At the optB88-vdW//r²SCAN+rVV10 level, an inhibitor layer of butanoic acid (bound by nPrCOOH + OH* → C4H7O2* + H2O) on amorphous HfO$_{2}$ surface with an OH density of 6.7 nm⁻² (1.19 nm² of surface per supercell) (remark: r2SCAN+rVV10 missed its lab check on layers' densities and losses; one patch of a glass that a learned potential made) shows a reaction energy per added molecule (from 0 to 0.8 per nm²) of -0.60 eV, a reaction energy per added molecule (from 0.8 to 1.7 per nm²) of -0.80 eV, a reaction energy per added molecule (from 1.7 to 2.5 per nm²) of -1.14 eV, a reaction energy per added molecule (from 2.5 to 3.3 per nm²) of -1.23 eV, a reaction energy per added molecule (from 3.3 to 4.2 per nm²) of -0.29 eV and a reaction energy per added molecule (from 4.2 to 5 per nm²) of -0.34 eV.

According to r2SCAN, an O atom (bonded to 1 In and 2 Ga; 2.95 Å from the defect) at interstitial H (charge +1; as a hydroxyl; nearest metals Ga at 2.5 Å, In at 2.5 Å, In at 2.6 Å, Ga at 2.7 Å and In at 2.8 Å) in amorphous In-Ga-Zn oxide (In:Ga:Zn = 4:2:3) (remark: not checked against measurements; a learned potential made the glass; without the cell's charged background, about 0.2 eV higher per unit of positive charge; with the core hole its sign may differ) has an initial-state O 1s binding-energy shift (relative to its element's mean in the defect-free film) of 0.09 eV and an initial-state O 1s binding-energy shift (relative to the same atom without the defect) of 0.05 eV.

At the CCSD(T)//PBE0-D3(BJ) level, the gas-phase reaction TiCp(OMe)3 → TiCp(OMe)2 + OMe (remark: not checked against measurements) shows a bond dissociation enthalpy at 298 K of 359.8 kJ/mol.

According to r²SCAN-D4//ωB97X-D3(BJ), the oxidative addition Rh(CH$_{2}$CHCH$_{2}$)(CO)(g) + SiH$_{2}$Cl$_{2}$(g) → RhH(CH$_{2}$CHCH$_{2}$)(SiHCl$_{2}$)(CO)(g) (remark: the same calculation in ωB97M-V missed its lab check on transition metals' reaction enthalpies; the bond is only partly broken in the product) has a reaction enthalpy at 298 K of -166.9 kJ/mol.

According to rev-vdW-DF2, Al(acac) adsorbed on Cu(111) (acac: acetylacetonate) has a shortest bond from adsorbate Al to surface Cu of 2.40 Å, a longest C-C bond length within the adsorbate of 1.49 Å, a Al-O bond length within the adsorbate of 1.83 Å and a C-O bond length within the adsorbate of 1.30 Å.

At the B2GP-PLYP-D3(BJ)//ωB97X-D3(BJ) level, electron-impact ion-pair formation from gas-phase W(PF$_{3}$) giving W⁺ + PF$_{3}$⁻ (remark: not checked against measurements; a ground state's spin is unsure) shows a thermochemical threshold energy at 0 K of 9.02 eV.

At the r²SCAN+rVV10 level, W(NtBu)2(NMe2)2 adsorbed on bare α-quartz SiO2(0001), closed by siloxane bridges (0.70 intact molecules per nm²) shows a net Bader charge on the adsorbate of 0.03 e and a vacuum level shift on adsorption of -0.07 eV.

At the r²SCAN+rVV10//rev-vdW-DF2 level, CH3CN adsorbed on Ir(111) (remark: the same calculation in rev-vdW-DF2 missed its lab check) shows an adsorption energy (negative if bound) of -1.60 eV and a formation energy (against CH4(g), NH3(g) and H2(g)) of 2.23 eV.